Simulation summary

PH₂* → PH* + H* on the Al-terminated Ni₂Al₃(101̄1) surface
functional: r²SCAN+rVV10//rev-vdW-DF2
remark: the same calculation in rev-vdW-DF2 missed its lab check
activation energy (E_a) relative to the adsorbed reactant state: 0.99 eV

COOH* → CO₂* + H* on Rh(211) precovered with 5.6 CO/nm², 1.07 nm² of surface per periodic cell
functional: rev-vdW-DF2
remark: this method missed its lab check on clean surfaces' barriers; the barrier may be too high, as the path starts above the reactants' lowest state
activation energy (E_a) relative to the adsorbed reactant state: 0.97 eV
reverse barrier referenced to the products adsorbed separately: 0.88 eV

the reaction Ta(HN(CH3)2)(N(CH3)2)2(NH)* → Ta(N(CH3)2)2(NH)* + HN(CH3)2* on N-terminated ε-TaN(10-11)
functional: RPBE//rev-vdW-DF2
remark: the top lies below the separated reactants or products
activation energy (E_a) relative to the adsorbed reactant state: -0.16 eV

SiClCH₃* → SiCH₃* + Cl* on the Si-terminated Mo₅Si₃(110) surface
functional: rev-vdW-DF2
remark: this method missed its lab check
activation energy (E_a) relative to the adsorbed reactant state: 0.72 eV

scission of surface-bound RuCl₂(CO)₃ into surface-bound RuCl₂(CO)₂ and CO on Ru(0001) predosed with Si to 11.8 atoms/nm², 1.02 nm² of surface per periodic cell
functional: RPBE//rev-vdW-DF2
remark: the surface itself rearranges; an adsorbed state may be short-lived; it may split as it lands; the layer has a lower arrangement that the search missed; the barrier may be too high, as the path starts above the reactants' lowest state; the layer rearranges into a lower form than its reference
activation energy (E_a) relative to the adsorbed reactant state: 1.12 eV

AlH₃Br* → AlH₃* + Br* step on Al-terminated D0₂₃-ZrAl₃(110)
functional: rev-vdW-DF2
remark: this method missed its lab check
activation energy (E_a) relative to the adsorbed reactant state: 0.10 eV

elementary step AlHI* → AlI* + H* on the Al/Cu-terminated η2-CuAl(001) surface, with cell axes ordered b < c < a
functional: rev-vdW-DF2
remark: this method missed its lab check
activation energy (E_a) relative to the adsorbed reactant state: 0.67 eV

reaction Al(CH3)2Cl* → Al(CH3)2* + Cl* on Al-terminated θ-CuAl2(001) precovered with 8.2 Cl per nm², 1.46 nm² of surface per periodic cell
functional: RPBE//rev-vdW-DF2
remark: the surface itself rearranges; the layer rearranges into a higher form than its reference, and a lower one may exist; only an estimate, as no saddle converged; the reactant is unbound in this method, so this means little
activation energy (E_a) relative to the adsorbed reactant state: 2.63 eV